| Crystal | System | Method | Remark | Arrhenius parameter Ea for the rate constant from the adsorbed state at 250 °C [eV] | log10 of the rate constant from the adsorbed state in s⁻¹ at 250 °C | log10(k_−1/s⁻¹) for the reverse step at 250 °C | −kB d ln k_des/d(1/T) of the gaseous product at 250 °C [eV] | Decadic logarithm of the rate constant for release of the gaseous product from the surface in s⁻¹ at 250 °C | Decadic logarithm of the reaction probability per incident molecule at 250 °C |
|---|---|---|---|---|---|---|---|---|---|
| amorphous SiO₂ with 4.1 OH/nm² | reaction O-H* + RuCp2 → O-Ru(C5H5)* + CpH (RuCp2 = bis(cyclopentadienyl)ruthenium) at a full inhibitor layer of trimethoxy(propyl)silane (bound by Si(nPr)(OMe)3 + H* → SiC5H13O2* + CH4O; 2.8 per nm²), less one molecule per cell,, 1.45 nm² cell, gas at 10 Pa | transition-state theory on ωB97M-V//r2SCAN+rVV10 | not checked against measurements; one patch of a glass that a learned potential made; the slab has a lower form; with estimated vibrations | 2.62 | -13.6 | 4.1 | 0.80 | 10.3 | -23.2 |